{"formula": "FeCoPdNi", "sg": "P4mm, tetragonal", "case": "neutral V_Pd, 32-atom host supercell", "xc": "PBEsol", "mean outward displacement of first-shell atoms from the defect site [Å]": -0.059, "maximum host-atom displacement [Å]": 0.158}
{"formula": "Ta₂Ni₃(110) surface", "sg": "P4/nmm, tetragonal", "case": "8.9 Å thick film", "xc": "r2SCAN+rVV10", "workfunction [eV]": 4.8}
{"formula": "In₅AlP₆", "sg": "C2, monoclinic", "case": "neutral Pᵢ, 36-atom host supercell", "xc": "DD-RSH-CAM", "computed max. energy gap near EF [eV]": 0.869, "computed highest occupied to lowest unoccupied eigenvalue gap [eV]": 0.869, "total magnetization of the cell [μ_B]": 1, "largest local magnetic moment (spin contribution) [μ_B]": 0.258}
{"formula": "KSrBi", "sg": "P6₃/mmc, hexagonal", "xc": "MACE-MPA-0 (machine-learned potential)", "compression modulus [GPa]": 21}